* ordered W$_{0.5}$Mo$_{0.5}$S$_{4}$ [P$\bar{1}$, no. 2]: r²SCAN+D4 net magnetization 0.00 μB/atom
* Rb2HfIrO6 [Fm-3m]: r2SCAN net magnetization 0.00 μB/atom
* manganese gold fluoride (MnAuF$_{3}$) [P2$_{1}$/c, no. 14]: r²SCAN+U (remark: the magnetic order is undecided) net magnetization 0.83 μB/atom
* gallium dibromide [C2/m, no. 12]: r²SCAN+rVV10 net magnetization 0.00 μB/atom
* intermetallic Ba$_{3}$Sn$_{3}$Bi$_{4}$ [R$\bar{3}$m, no. 166]: r2SCAN net magnetization 0.00 μB/atom
* CaMnFeHfO$_{6}$ [P2$_{1}$, no. 4]: r2SCAN net magnetization 0.00 μB/atom
* CaMn$_{2}$GeN$_{4}$ [Pm, no. 6]: r2SCAN net magnetization 0.00 μB/atom
* niobium chromium phosphide (NbCrP$_{3}$) [Pmc2$_{1}$, no. 26]: r²SCAN+rVV10 (remark: the magnetic order is undecided) net magnetization 0.00 μB/atom
* ZrRuP2 [Pmn21]: r²SCAN+rVV10 net magnetization 0.00 μB/atom
* SrCoMnN2 [P1]: r2SCAN net magnetization 0.34 μB/atom
* GeW$_{2}$O$_{7}$ [P1, no. 1]: r²SCAN+U+rVV10 net magnetization 0.00 μB/atom
* SiONH [P-62c]: r²SCAN+rVV10 net magnetization 0.00 μB/atom
* Li6TiSi [P4/mbm]: r2SCAN net magnetization 0.00 μB/atom
* manganese titanium technetium oxide (Mn$_{3}$Ti$_{2}$TcO$_{9}$) [P3c1, no. 158]: r²SCAN+U net magnetization 0.00 μB/atom
* W2SiO6 [Cm]: r2SCAN net magnetization 0.00 μB/atom
* scandium indium nitride (Sc$_{2}$InN$_{2}$) [P4/nmm, no. 129]: r2SCAN net magnetization 0.00 μB/atom
* Pr4Mn8GeSi3C4 [Pm]: r2SCAN (remark: 4f moments left out) net magnetization 0.00 μB/atom
* Sr$_{2}$ZnO$_{2}$(SeO$_{4}$) [Pca2$_{1}$, no. 29]: r²SCAN+rVV10 net magnetization 0.00 μB/atom
* lanthanum copper oxide (LaCuO$_{2}$) [P4/mmm, no. 123]: r2SCAN net magnetization 0.00 μB/atom
* CuMnSbO$_{4}$ [Imma, no. 74]: r²SCAN+U net magnetization 0.00 μB/atom
* intermetallic ZrCoPd$_{2}$ [P6$_{3}$/mcm, no. 193]: r2SCAN (remark: the magnetic order is undecided) net magnetization 0.17 μB/atom
* intermetallic Ta$_{6}$NbBi [Pmm2, no. 25]: r2SCAN net magnetization 0.00 μB/atom
* WCr3Pt4 [C2/m]: r2SCAN net magnetization 0.22 μB/atom
* MnFe [P4/mmm]: r2SCAN net magnetization 1.25 μB/atom
* vanadium molybdenum oxide (V$_{2}$MoO$_{5}$) [P2/c, no. 13]: r²SCAN+U (remark: the magnetic order is undecided) net magnetization 0.00 μB/atom
* strontium aluminum sulfide (Sr$_{2}$AlS$_{3}$) [P2$_{1}$, no. 4]: r2SCAN net magnetization 0.00 μB/atom
* ruthenium copper silicide (RuCu$_{3}$Si$_{3}$) [C2/m, no. 12]: r2SCAN net magnetization 0.00 μB/atom
* bismuth ruthenium oxide (BiRuO$_{5}$) [C2/c, no. 15]: r²SCAN+rVV10 net magnetization 0.00 μB/atom
* Sn2GeAs4 [Pc]: r²SCAN+rVV10 net magnetization 0.00 μB/atom
* scandium zirconium tantalum nitride (Sc$_{2}$ZrTaN$_{5}$) [Pbam, no. 55]: r2SCAN net magnetization 0.00 μB/atom
* GaAl3O6 [P-1]: r2SCAN net magnetization 0.00 μB/atom
* Al$_{3}$CO$_{2}$ [P3, no. 143]: r²SCAN+rVV10 (remark: the magnetic order is undecided) net magnetization 0.02 μB/atom